DFT results

Compound & System & Method & Remark & Change in the electrostatic potential offset (upper vacuum plateau minus lower) [mV] & out-of-plane 2D switchable polarisation (magnitude of ΔPz/2) [pC/m] \\
\hline
parallel MgBr2 (top)/HfSe2 (bottom) bilayer along the AbC AbC → AbC BcA sliding path & stacking notation starts at the bottom, capitals mark anions, common in-plane lattice imposed on the layers & HSE06-D3(BJ) on r2SCAN+rVV10 geometries & not checked against measurements & -35.5 & 0.157 \\